Calculated properties

With evGW0@r²SCAN, we obtain for Ge2 Se6 Sn1 in C2/c a computed minimum direct energy gap of 2.465 eV.
Calculations on Sc5Al3N8 in R-3m with BEEF-vdW yield a computed minimum direct energy gap of 1.611 eV.
With r2SCAN meta-GGA, we obtain for ordered Mg0.4Zn0.6Se0.8Te0.2 in Imm2 (at 2 GPa) a computed minimum direct energy gap of 2.004 eV.
With r²SCANh, we obtain for ordered Ga0.2Al0.8N in Imm2 (uniaxial strain ∥ [100]: -0.5%) a computed minimum direct energy gap of 4.460 eV.
Calculations on magnesium beryllium zinc telluride (MgBeZnTe3) in P3m1 with DFT-LDA yield a computed minimum direct energy gap of 1.872 eV.
With r2SCAN meta-GGA, we obtain for ordered Sc0.75Al0.25N in Cmmm ((001)-plane biaxial strain: -1.5%, cell clamped out of plane) a computed minimum direct energy gap of 0.553 eV.
Calculations on Cs2RbTlCl4 in I4/mmm (+2% uniaxial strain along [001]) with r²SCAN0 yield a computed minimum direct energy gap of 5.974 eV, an E_strain of 1.400 meV/atom and a uniaxial stress σ (positive in tension) of 0.636 GPa.
With GW (G₀W₀@PBE), we obtain for Br4 Rb2 Se1 in I4/mmm (biaxially strained by +1% in the (110) plane) a computed minimum direct energy gap of 3.909 eV.